With TASK on r2SCAN geometries, we obtain for R3m InGaZnO₄ with Ta substituted for 6.25% of the In atoms (7.7×10²⁰ cm⁻³) (crystal with Ga and Zn in separate layers, periodic array of neutral dopants, at the undoped r2SCAN lattice, no spin-orbit coupling) (remark: not checked against measurements) a mean energy of the Ta d level in the conduction band (above the valence band edge) of 4.23 eV, a bottom of the Ta d level in the conduction band (above the valence band edge) of 3.96 eV, a top of the Ta d level in the conduction band (above the valence band edge) of 4.42 eV, a filling of the Ta d level in the conduction band of 1.0 % and a share on Ta of the Ta d level in the conduction band of 62 %.

Calculations on the product complex (PC) for the silylation MoF₅(g) + SiH₄(g) → Mo(SiH₃)F₄(g) + HF(g) (doublet) with r2SCAN-D4//ωB97X-D3(BJ) (remark: not checked against measurements) yield an enthalpy at 298 K relative to the separated reactants of 54.3 kJ/mol.